DFT results

Crystal	Symmetry	Functional	Mixing energy relative to Na6ZnSe4 and Na6ZnS4 in the P63mc structure [meV/atom]
Na6ZnSe2S2	#36	DFT-PBEsol	1.297